Within r2SCAN, FeNi5Ga2 in P4/mmm is found to have a max. atomic moment of 2.84 μ_B, a net magnetization of 0.53 T, an absolute value of the spin polarization at EF of 59 % and a FM stabilisation energy against the most favourable competing order of 17 meV per magnetic atom.
Rb7Sc15S18 in R-3 was studied in PBEsol, where its net magnetic moment μ equals 0.00 μB per atom.
Within HSE06, Ba3VSe5 in P63/mcm is found to have a calculated Eg (direct) of 0.56 eV.
Within r2SCAN, Hg4Ti2Te3S in P-3m1 is found to have a heat of formation of -0.57 eV atom⁻¹.
α-PbO2-type SnO2 in Pbcn was studied in r2SCAN, with faces that a learned potential relaxed and DFT didn't, where its energy of formation of a 5 nm nanocrystal based on surface slabs optimised with an ML potential instead of DFT equals -1.681 eV atom⁻¹.
CuBS2 in P41212 was studied in r2SCAN+rVV10, where its heat of formation equals -0.36 eV atom⁻¹.
Hf3HgB4Bi in P3m1 was studied in r2SCAN, where its heat of formation equals -0.69 eV atom⁻¹.
Within r2SCAN, RbAlTh2Ti2O10 in P21/c is found to have an average volume per atom of 13.4 Å^3/atom.
Cs2CaP2S6 in P21/c was studied in r2SCAN+rVV10, where its average volume per atom equals 28.8 Å^3/atom.
Within HSE06+D3, V(S)^{×} in PdMo13S26 in R3 (S-rich) is found to have a defect formation enthalpy ΔHf of 1.09 eV.
Within r2SCAN+rVV10, a (001)-oriented surface of famatinite-type Cu3SbSe4 is found to have a surface energy γ of 0.51 J/m^2.
Within r2SCAN, a (001)-oriented surface of Ru3Ge in P4/mmm is found to have a work function of 4.61 eV.
Within r2SCAN, Hf4Mo4C7N in P63mc is found to have a shear modulus G of 193 GPa and a Young's modulus of 478 GPa.
Within r2SCAN, V(O)^{×} in rutile-type IrO2 (O-rich) is found to have a defect formation enthalpy ΔHf of 3.74 eV.
Within r2SCAN, a (10-12)-oriented surface of Mn4FeGe3 in P-31m is found to have a work function of 4.39 eV.
B9C3N8 in Pm was studied in r2SCAN, where its heat of formation equals -1.03 eV atom⁻¹.